Computed values

## Ir4CuAl5 in P4/mmm, (110) surface, 4.2 Å film
PBEsol results
mean density of states in a window of roughly ±0.2 eV centred on EF: 0.572 states/eV per atom